ωB97X-D3(BJ) gives the reactant complex of the gas-phase reaction Al(CH3CH(CH3)O)(CH3)2 + Si(OH)(OSiH3)3 → Al(CH3CH(CH3)O)(CH3)(OH) + Si(CH3)(OSiH3)3 (singlet; second reactant: a molecular model of a lone silanol; surface modeled: silica) a r(Al–C) of the scissile bond of 1.96 Å, a Mayer bond order (MBO) of the Al–C bond cleaved during the reaction of 1.15, a r(Si–O) of the scissile bond of 1.61 Å, a Mayer bond order (MBO) of the Si–O bond cleaved during the reaction of 1.38, a d(Al–O) for the bond formed by the reaction of 3.47 Å and a Mayer bond order of the new Al–O bond made by the reaction of 0.03.
ωB97X-D3(BJ) predicts that the product complex of the gas-phase reaction Al(CH3)3 + Si(NH2)4 → Al(CH3)2(NH2) + Si(CH3)(NH2)3 (singlet; second reactant: a molecular model of an amino group; surface modeled: silicon nitride) has a r(Al–C) of the scissile bond of 3.71 Å, a Mayer bond order (MBO) of the Al–C bond cleaved during the reaction of 0.00, a r(Si–N) of the scissile bond of 3.44 Å, a Mayer bond order (MBO) of the Si–N bond cleaved during the reaction of 0.03, a d(Al–N) for the bond formed by the reaction of 1.84 Å and a Mayer bond order of the new Al–N bond made by the reaction of 0.95.